Crystal; Space group; Method; Au 5d PDOS per atom integrated over occupied states; Normalized first moment of the occupied Au 5d projected density of states about EF [eV]; Ge 4s PDOS per atom integrated over occupied states; Normalized first moment of the occupied Ge 4s projected density of states about EF [eV]; Ge 4p PDOS per atom integrated over occupied states; Normalized first moment of the occupied Ge 4p projected density of states about EF [eV]
Ca2MgAu3Ge4; P-4m2; r2SCAN; 9.6; -5.21; 1.7; -8.45; 3.4; -3.01